DFT results

According to r2SCAN meta-GGA, monoclinic KGdW2O8 (C2/c, monoclinic) has a potassium phonon band centre of 117 cm⁻¹, a gadolinium phonon band centre of 135 cm⁻¹, a tungsten phonon band centre of 202 cm⁻¹ and an oxygen phonon band centre of 461 cm⁻¹. At the r2SCAN meta-GGA level, monoclinic Ca7CuPt2O12 (C2, monoclinic) shows a calcium phonon band centre of 216 cm⁻¹, a copper phonon band centre of 204 cm⁻¹, a platinum phonon band centre of 200 cm⁻¹ and an oxygen phonon band centre of 402 cm⁻¹. At the r2SCAN meta-GGA level, double perovskite Ba2DySbO6 shows a barium phonon band centre of 97 cm⁻¹, a dysprosium phonon band centre of 155 cm⁻¹, an antimony phonon band centre of 251 cm⁻¹ and an oxygen phonon band centre of 386 cm⁻¹. According to r2SCAN+rVV10, hexagonal Am4OBr6 (P63mc, hexagonal) has an americium phonon band centre of 66 cm⁻¹, an oxygen phonon band centre of 339 cm⁻¹ and a bromine phonon band centre of 101 cm⁻¹. According to r2SCAN+rVV10, trigonal Cs4Au6S5 (P31m, trigonal) has a cesium phonon band centre of 56 cm⁻¹, a gold phonon band centre of 76 cm⁻¹ and a sulfur phonon band centre of 262 cm⁻¹. At the r2SCAN+rVV10 level, BaLu2Te4 (Pnma) shows a barium phonon band centre of 81 cm⁻¹, a lutetium phonon band centre of 92 cm⁻¹ and a tellurium phonon band centre of 101 cm⁻¹. At the r2SCAN+rVV10 level, elpasolite Cs2LiLuCl6 shows a cesium phonon band centre of 58 cm⁻¹, a lithium phonon band centre of 213 cm⁻¹, a lutetium phonon band centre of 109 cm⁻¹ and a chlorine phonon band centre of 151 cm⁻¹. At the r2SCAN+rVV10 level, NH4LiPO3F (P21/c) shows a lithium phonon band centre of 441 cm⁻¹, a phosphorus phonon band centre of 636 cm⁻¹, an oxygen phonon band centre of 497 cm⁻¹, a nitrogen phonon band centre of 628 cm⁻¹, a hydrogen phonon band centre of 1739 cm⁻¹ and a fluorine phonon band centre of 340 cm⁻¹. At the r2SCAN meta-GGA level, trigonal MgZn4Se5 (P3m1, trigonal) shows a magnesium phonon band centre of 266 cm⁻¹, a zinc phonon band centre of 144 cm⁻¹ and a selenium phonon band centre of 153 cm⁻¹. At the r2SCAN meta-GGA level, orthorhombic Gd2IrO6 (P212121, orthorhombic) shows a gadolinium phonon band centre of 129 cm⁻¹, an iridium phonon band centre of 202 cm⁻¹ and an oxygen phonon band centre of 425 cm⁻¹. According to r2SCAN meta-GGA, Ba2OsH6 (Fm-3m) has a barium phonon band centre of 92 cm⁻¹, an osmium phonon band centre of 118 cm⁻¹ and a hydrogen phonon band centre of 1040 cm⁻¹. According to r2SCAN+rVV10, monoclinic Li(O2)4 (P2/m, monoclinic) has an average phonon frequency ⟨ω⟩ of 370 cm⁻¹, a ΘD from the first moment of the phonon DOS of 709 K, a largest phonon band gap of 840 cm⁻¹, a ZPVE of 68.8 meV atom⁻¹ and a cV(298 K) of 1.32 kJ/(kg K).